* Zr2Ta2Rh (I4/mmm): r2SCAN meta-GGA electrons per atom (filled shells, Zr 4d) 3.0, band centre from the Fermi level (filled shells, Zr 4d) -2.04 eV, electrons per atom (filled shells, Ta 5d) 4.0, band centre from the Fermi level (filled shells, Ta 5d) -1.61 eV, electrons per atom (filled shells, Rh 4d) 8.4, band centre from the Fermi level (filled shells, Rh 4d) -2.89 eV
* LaMgZn2Ga2 (P-3m1): r2SCAN meta-GGA electrons per atom (filled shells, Ga 4s) 1.4, band centre from the Fermi level (filled shells, Ga 4s) -6.49 eV, electrons per atom (filled shells, Ga 4p) 3.1, band centre from the Fermi level (filled shells, Ga 4p) -2.39 eV
* Ba5PtAu2O (Cmc21): r2SCAN meta-GGA electrons per atom (filled shells, O 2p) 5.2, band centre from the Fermi level (filled shells, O 2p) -3.60 eV
* Pr₃SbO₇ (Cmcm, no. 63): r2SCAN meta-GGA electrons per atom (filled shells, O 2p) 4.9, band centre from the valence band top (filled shells, O 2p) -1.84 eV
* CaPt5Sb (R-3): r2SCAN meta-GGA electrons per atom (filled shells, Pt 5d) 9.1, band centre from the Fermi level (filled shells, Pt 5d) -3.24 eV, electrons per atom (filled shells, Sb 5s) 1.7, band centre from the Fermi level (filled shells, Sb 5s) -10.12 eV, electrons per atom (filled shells, Sb 5p) 3.2, band centre from the Fermi level (filled shells, Sb 5p) -4.73 eV
* Y₄NBr₃Cl₂ (C2/m, no. 12): r2SCAN+rVV10 electrons per atom (filled shells, Y 4d) 1.9, band centre from the Fermi level (filled shells, Y 4d) -3.27 eV, electrons per atom (filled shells, N 2p) 4.1, band centre from the Fermi level (filled shells, N 2p) -4.48 eV, electrons per atom (filled shells, Br 4p) 5.3, band centre from the Fermi level (filled shells, Br 4p) -5.94 eV
* SrSb₂B₄O₁₂ (C2/c, no. 15): r2SCAN meta-GGA electrons per atom (filled shells, O 2p) 5.0, band centre from the valence band top (filled shells, O 2p) -2.63 eV
* Y₅IrAu₂ (Pbam, no. 55): r2SCAN meta-GGA electrons per atom (filled shells, Y 4d) 2.1, band centre from the Fermi level (filled shells, Y 4d) -2.03 eV, electrons per atom (filled shells, Ir 5d) 8.1, band centre from the Fermi level (filled shells, Ir 5d) -2.95 eV, electrons per atom (filled shells, Au 5d) 9.5, band centre from the Fermi level (filled shells, Au 5d) -5.05 eV